We ran PBEsol on tetragonal GeSi6C7 [I-4m2, tetragonal] and found that its elastic stiffness c13 is 134.9 GPa, its elastic stiffness c33 is 377.1 GPa, its elastic stiffness c44 is 233.4 GPa, its ν (Hill average) is 0.174, its Vickers hardness (empirical model) is 27.28 GPa and its speed of sound (longitudinal, polycrystalline) is 11.19 km s⁻¹. When VMoAs2 [P-3m1] is calculated with HSE06, the elastic stiffness c13 is 145.5 GPa, the elastic stiffness c33 is 397.7 GPa, the elastic stiffness c44 is 208.4 GPa, the ν (Hill average) is 0.231, the speed of sound (longitudinal, polycrystalline) is 6.600 km s⁻¹ and the transverse acoustic velocity vT in polycrystalline form is 3.905 km s⁻¹. We ran PBEsol on PbSr3S4 [P4/mmm] and found that its elastic stiffness c13 is 18.51 GPa, its elastic stiffness c33 is 126.8 GPa, its elastic stiffness c44 is 21.67 GPa, its ν (Hill average) is 0.253, its speed of sound (longitudinal, polycrystalline) is 4.581 km s⁻¹ and its transverse acoustic velocity vT in polycrystalline form is 2.635 km s⁻¹. When rhombohedral IrLiTe2 [R-3m, rhombohedral] is calculated with PBEsol, the elastic stiffness c13 is 26.54 GPa, the elastic stiffness c33 is 40.71 GPa, the elastic stiffness c44 is 13.16 GPa, the ν (Hill average) is 0.293, the speed of sound (longitudinal, polycrystalline) is 3.018 km s⁻¹ and the transverse acoustic velocity vT in polycrystalline form is 1.631 km s⁻¹. When tetragonal Ru2HfSb [P4/mmm, tetragonal] is calculated with PBEsol, the elastic stiffness c13 is 165.0 GPa, the elastic stiffness c33 is 327.3 GPa, the elastic stiffness c44 is 84.49 GPa, the direction-averaged ωp is 3.726 eV, the ab-plane unscreened plasma frequency is 2.758 eV and the Drude ħω_p (c-axis component) is 5.142 eV. We ran r²SCAN on tetragonal InCu2Pd [P4/mmm, tetragonal] and found that its elastic stiffness c13 is 124.4 GPa, its elastic stiffness c33 is 158.0 GPa, its elastic stiffness c44 is 68.05 GPa, its ν (Hill average) is 0.357, its speed of sound (longitudinal, polycrystalline) is 4.491 km s⁻¹ and its transverse acoustic velocity vT in polycrystalline form is 2.119 km s⁻¹. We ran PBEsol on tetragonal Ga2ZnTa [P4/mmm, tetragonal] and found that its elastic stiffness c13 is 110.1 GPa, its elastic stiffness c33 is 211.9 GPa, its elastic stiffness c44 is 66.53 GPa, its direction-averaged ωp is 6.928 eV, its ab-plane unscreened plasma frequency is 6.843 eV and its Drude ħω_p (c-axis component) is 7.096 eV. When tetragonal ZnRhPtTa [I-4m2, tetragonal] is calculated with PBEsol, the elastic stiffness c13 is 195.9 GPa, the elastic stiffness c33 is 389.7 GPa, the elastic stiffness c44 is 98.08 GPa, the Drude ħω_p (c-axis component) is 3.877 eV, the ρ0λ along c is 16.48 10⁻¹⁶ Ω m² and the ν (Hill average) is 0.345. We ran PBEsol on rhombohedral Zn3Mg2SSe4 [R3m, rhombohedral] and found that its elastic stiffness c13 is 37.26 GPa, its elastic stiffness c33 is 103.1 GPa, its elastic stiffness c44 is 17.55 GPa, its ν (Hill average) is 0.334, its speed of sound (longitudinal, polycrystalline) is 4.561 km s⁻¹ and its transverse acoustic velocity vT in polycrystalline form is 2.278 km s⁻¹. We ran PBEsol on tetragonal GaIn4P5 [I-4, tetragonal] and found that its elastic stiffness c13 is 54.32 GPa, its elastic stiffness c33 is 101.4 GPa, its elastic stiffness c44 is 46.92 GPa, its ν (Hill average) is 0.283, its Vickers hardness (empirical model) is 5.358 GPa and its speed of sound (longitudinal, polycrystalline) is 5.001 km s⁻¹. When tetragonal AlAgCd2Te4 [I-42m, tetragonal] is calculated with r²SCAN, the elastic stiffness c13 is 37.49 GPa, the elastic stiffness c33 is 55.35 GPa, the elastic stiffness c44 is 21.64 GPa, the ν (Hill average) is 0.340, the speed of sound (longitudinal, polycrystalline) is 3.427 km s⁻¹ and the transverse acoustic velocity vT in polycrystalline form is 1.688 km s⁻¹. We ran r²SCAN on FrGaO2 [I-42d] and found that its elastic stiffness c13 is 61.13 GPa, its elastic stiffness c33 is 87.58 GPa, its elastic stiffness c44 is 42.54 GPa, its ν (Hill average) is 0.312, its speed of sound (longitudinal, polycrystalline) is 4.027 km s⁻¹ and its transverse acoustic velocity vT in polycrystalline form is 2.105 km s⁻¹. When tetragonal AlCu2Ta [P4/mmm, tetragonal] is calculated with r²SCAN, the elastic stiffness c13 is 140.2 GPa, the elastic stiffness c33 is 209.3 GPa, the elastic stiffness c44 is 127.3 GPa, the ν (Hill average) is 0.306, the speed of sound (longitudinal, polycrystalline) is 5.157 km s⁻¹ and the transverse acoustic velocity vT in polycrystalline form is 2.727 km s⁻¹. When rhombohedral Ir2O3 [R-3c, rhombohedral] is calculated with PBEsol, the elastic stiffness c13 is 228.9 GPa, the elastic stiffness c33 is 289.1 GPa, the elastic stiffness c44 is 167.0 GPa, the ν (Hill average) is 0.345, the speed of sound (longitudinal, polycrystalline) is 5.463 km s⁻¹ and the transverse acoustic velocity vT in polycrystalline form is 2.657 km s⁻¹. When tetragonal GaIr2Hf [I4/mmm, tetragonal] is calculated with PBEsol, the elastic stiffness c13 is 188.5 GPa, the elastic stiffness c33 is 356.4 GPa, the elastic stiffness c44 is 105.4 GPa, the direction-averaged ωp is 5.574 eV, the ab-plane unscreened plasma frequency is 2.536 eV and the Drude ħω_p (c-axis component) is 8.964 eV. We ran PBEsol on CsKH2 [R3m] and found that its elastic stiffness c13 is 4.55 GPa, its elastic stiffness c33 is 31.66 GPa, its elastic stiffness c44 is 7.37 GPa, its ν (Hill average) is 0.232, its speed of sound (longitudinal, polycrystalline) is 2.872 km s⁻¹ and its transverse acoustic velocity vT in polycrystalline form is 1.696 km s⁻¹. We ran HSE06 on trigonal AlInBP3 [P3m1, trigonal] and found that its elastic stiffness c13 is 52.05 GPa, its elastic stiffness c33 is 235.2 GPa, its elastic stiffness c44 is 44.89 GPa, its ν (Hill average) is 0.268, its Vickers hardness (empirical model) is 7.529 GPa and its speed of sound (longitudinal, polycrystalline) is 6.644 km s⁻¹. We ran PBEsol on tetragonal CuY2Mg [P4/mmm, tetragonal] and found that its elastic stiffness c13 is 44.20 GPa, its elastic stiffness c33 is 51.50 GPa, its elastic stiffness c44 is 38.19 GPa, its direction-averaged ωp is 3.660 eV, its ab-plane unscreened plasma frequency is 3.661 eV and its Drude ħω_p (c-axis component) is 3.660 eV. When rhombohedral TiSn2SiO6 [R3, rhombohedral] is calculated with rVV10, the elastic stiffness c13 is 14.28 GPa, the elastic stiffness c33 is 28.29 GPa, the elastic stiffness c44 is 15.47 GPa and the ν (Hill average) is 0.231. When rhombohedral Pd2LaMg [R-3m, rhombohedral] is calculated with PBEsol, the elastic stiffness c13 is 58.23 GPa, the elastic stiffness c33 is 101.4 GPa, the elastic stiffness c44 is 30.66 GPa, the direction-averaged ωp is 4.370 eV, the ab-plane unscreened plasma frequency is 4.870 eV and the ⟨ρλ⟩ (orientational average) is 15.74 10⁻¹⁶ Ω m². When rhombohedral RuIr2Ba [R3m, rhombohedral] is calculated with PBEsol, the elastic stiffness c13 is 16.78 GPa, the elastic stiffness c33 is 138.5 GPa, the elastic stiffness c44 is 12.84 GPa and the ν (Hill average) is 0.325. We ran PBEsol on trigonal KRb2At3 [P-3m1, trigonal] and found that its elastic stiffness c13 is 8.75 GPa, its elastic stiffness c33 is 13.72 GPa, its elastic stiffness c44 is 8.52 GPa, its ν (Hill average) is 0.299, its speed of sound (longitudinal, polycrystalline) is 1.902 km s⁻¹ and its transverse acoustic velocity vT in polycrystalline form is 1.019 km s⁻¹. We ran HSE06 on Ga2TeSe [P4mm] and found that its elastic stiffness c13 is 16.68 GPa, its elastic stiffness c33 is 63.04 GPa, its elastic stiffness c44 is 12.22 GPa, its ν (Hill average) is 0.277, its speed of sound (longitudinal, polycrystalline) is 3.657 km s⁻¹ and its transverse acoustic velocity vT in polycrystalline form is 2.031 km s⁻¹. We ran r²SCAN on rhombohedral HfSc2MgO6 [R-3, rhombohedral] and found that its elastic stiffness c13 is 44.58 GPa, its elastic stiffness c33 is 154.1 GPa, its elastic stiffness c44 is 47.13 GPa, its ν (Hill average) is 0.250, its speed of sound (longitudinal, polycrystalline) is 6.604 km s⁻¹ and its transverse acoustic velocity vT in polycrystalline form is 3.812 km s⁻¹.